Computed values

crystal; system; method; remark; transition-state destabilisation relative to the clean surface, both energies referenced to the gas (positive = less stable) [eV]
CH3CH2OH* → CH2CH2OH* + H* on ethylbenzene-precovered Mo(110) (1.7 molecules/nm²); 1.75 nm² cell, PhEt: ethylbenzene; optB88-vdW//rev-vdW-DF2; "the same calculation in rev-vdW-DF2 missed its lab check on clean surfaces' barriers; the search may have missed a lower arrangement of the layer; the clean surface's cell may differ in width"; 0.22
surface reaction N2H4(ads) → NH2NH(ads) + H(ads) on Cp-covered Ru(10-15) (1.8 Cp nm⁻²); cell cross-section 1.69 nm^2; optB88-vdW//rev-vdW-DF2; "the same calculation in rev-vdW-DF2 missed its lab check on clean surfaces' barriers; the clean surface's cell may differ in width"; 0.26
surface reaction (CH3)3CNH2(ads) → CH3C(CH2)(CH3)NH2(ads) + H(ads) on Cp-covered Ir(111) (1.9 Cp nm⁻²); cell cross-section 1.61 nm^2; rev-vdW-DF2; "this method missed its lab check on clean surfaces' barriers; the layer has a lower arrangement that the search missed; the clean surface's cell may differ in width"; 0.48